First-principles data

formula, space group, method, V/N [Å³/atom]
tetragonal Cu3HgPd2, P4/mmm, BEEF-vdW, 15.2